Computed values

## elementary step CHCHCHCHCH* + * → CHCHCCHCH* + H* on Rh(100)
rev-vdW-DF2 results
remark: this method missed its lab check
activation barrier from the adsorbed reactant: 0.14 eV

## formation of RhH(Me-amd)(GeH3)(CO) from Rh(Me-amd)(CO) and GeH4 by gas-phase oxidative addition, Me-amd: N,N'-dimethylacetamidinate
collision theory for hard spheres 5 Å across results
remark: not checked against measurements; no saddle was found, and the real rate may be far lower; may be far slower at low pressure
log10 of an upper bound on the rate constant in cm³ molecule⁻¹ s⁻¹ (100 °C, high-pressure limit): -9.5
log10 of an upper bound on the rate constant in cm³ molecule⁻¹ s⁻¹ (200 °C, high-pressure limit): -9.5
log10 of an upper bound on the rate constant in cm³ molecule⁻¹ s⁻¹ (300 °C, high-pressure limit): -9.4
log10 of an upper bound on the rate constant in cm³ molecule⁻¹ s⁻¹ (400 °C, high-pressure limit): -9.4

## a-Ga2O3, O atom (bonded to 3 Ga; 3.40 Å from the defect) at an O vacancy holding two H (charge +2; as one H on metal and a hydroxyl; the missing O was bonded to 3 Ga; nearest metals Ga at 1.9 Å, Ga at 2.3 Å, Ga at 2.5 Å, Ga at 2.7 Å and Ga at 2.9 Å)
r²SCAN results
remark: such values missed their lab check; a learned potential made the glass
quadrupole coupling C_Q of ¹⁷O: 5.31 MHz
field-gradient asymmetry η: 0.80

## CF2C(O)CHC(CF3)O on η2-CuAl(001) with mixed Al/Cu termination (cell axes ordered b < c < a)
optB88-vdW//rev-vdW-DF2 results
remark: the same calculation in rev-vdW-DF2 missed its lab check; some starts fell apart, so it may be short-lived
formation energy (against H2O(g), CH4(g), HF(g) and H2(g)): 6.21 eV

## RuAl(110) with 1.0 fluorine atoms per square nanometre on the terrace, etch step *RuF3 + *F → RuF4(g) (the Ru is an adatom, and takes F from the terrace), 1.00 nm² cell
transition-state theory on r²SCAN+rVV10 results
remark: not checked against measurements; a higher saddle may lie on the way; r2SCAN+rVV10's magnetism here may be an artefact; the products lie above the transition state
log10 of the rate constant of crossing the barrier in s⁻¹ (25 °C): -7.6
log10 of the rate constant of crossing the barrier in s⁻¹ (250 °C): 1.3
log10 of the rate constant of crossing the barrier in s⁻¹ (600 °C): 6.0

## hydroxylated α-Al2O3(1-102) surface with 4.1 terminal and 4.1 bridging OH groups per nm², S atom (in C2H5S; bonded to C, and to Al of the surface; accepting 2 H bonds from O) of reacted EtSH (split into C2H5S (on Al) and H (on O)), coverage 0.82 per nm²
PBEsol ΔSCF on r²SCAN+rVV10 geometries results
remark: its lab check passed, but had no case like this; other products may be lower
core-level S 2p3/2 binding energy (from the vacuum level of the adsorbate-free surface, calibrated to one measured line): 166.88 eV

## a-InGaO (In:Ga = 1:5), O atom (bonded to 1 In and 3 Ga at 1.91 to 2.55 Å), defect-free, quenched sample 5
LAK on r²SCAN geometries results
remark: such values missed their lab check; a learned potential made the glass
quadrupole coupling C_Q of ¹⁷O: 2.44 MHz

## monoclinic ZrO2 (space group P21/c), Te on O's site, charge -1, spin 1/2, on the O site with 3 Zr at a mean 2.09 Å, about C1 symmetry, nucleus: Zr with 7 O at 2.04 to 2.39 Å and 1 Te at 3.41 Å, 4.12 Å from the atom with the most spin
r²SCAN on HSE06 geometries results
remark: not checked against measurements
quadrupole coupling eQVzz/h of ⁹¹Zr: 31.5 MHz